{"compound": "pristine (001) facet of C54-type TiSi2", "system": "Sn atom (bonded to 2 N, and to 2 Si of the surface) of intact adsorbed Sn(NMe2)4, adsorbed at an areal density of 0.64/nm²", "method": "PBEsol ΔSCF on r2SCAN+rVV10 geometries", "remark": "its lab check passed, but had no case like this; the thin slab distorts; the surface is metastable, as it has a lower form; partly dissociated, with a bond stretched by over 18%; its calibration, in a metal, may not carry over; at best metastable, as a reacted form is lower", "core-level Sn 3d5/2 binding energy (from the Fermi level, calibrated to one measured line) [eV]": 485.64}
{"compound": "amorphous InGaZnO4 bearing 6.9 OH groups per square nanometer", "system": "Sn atom (in C4H12N2Sn; bonded to 2 N, and to 2 O of the surface) of the adsorbed product of the step O-H* + O-Sn(NMe2)3* → (O)2Sn(NMe2)2* + HNMe2 (earlier: Sn(NMe2)4 binds at O-H and loses NMe2 as HNMe2), adsorbed at an areal density of 0.86/nm²", "method": "HSE06 ΔSCF on r2SCAN+rVV10 geometries", "remark": "its lab check passed, but had no case like this; one small patch, and a learned potential made the glass; the surface is metastable, as it has a lower form; its calibration, in a metal, may not carry over; the product may have lower forms", "core-level Sn 3d5/2 binding energy (from the vacuum level of the adsorbate-free surface, calibrated to one measured line) [eV]": 491.06}